Simulation summary

Compound; Space group; Case; Theory; Remark; E_surf [J/m2]
Hf3Zr6O; Cmc21; (001) surface; DFT (r2SCAN); -; 1.9
Ni2 Th1; P6/mmm; (10-12) surface, NM calculation; DFT (r2SCAN); -; 1.5
Cr1 O24 Sc7 Y8; P-1; (021) surface; DFT (r2SCAN); -; 1.4
Zr2CuGa3; Cm; (310) surface; DFT (r2SCAN); -; 1.7
Ag1 Al1 O4 Zn2; I-42m; (101) surface; DFT (r2SCAN); -; 0.9
defect chalcopyrite ZnAl2Te4; -; (101) surface; r2SCAN+rVV10; may be polar; 0.5
Bi2 Ge1 Se4; R-3m; (0001) surface; r2SCAN+rVV10; -; 0.1
C2 F3 Li1 N4 Pr2; C2/c; (11-2) surface; DFT (r2SCAN); -; 0.6
As1 Cu1 Pt1 S2; Cmc2_1; (150) surface; DFT (r2SCAN); -; 0.7
Al1 Co6 Fe5; Immm; (101) surface; DFT (r2SCAN); -; 2.9
Bi2 Pb1 Se4; R-3m; (0001) surface; r2SCAN+rVV10; -; 0.1
Co3 Mn2 Th1; P6/mmm; (30-31) surface; DFT (r2SCAN); -; 1.8
Na2 O1; Fm-3m; (110) surface; DFT (r2SCAN); -; 0.6
O1 Sc1 Sn1; P4/nmm; (101) surface; DFT (r2SCAN); -; 0.8
Ga1 Pd3 Sc2; P-3m1; (10-14) surface; DFT (r2SCAN); -; 1.2
stannite-type Cu2HgSnSe4; -; (112) surface; DFT (r2SCAN); -; 0.4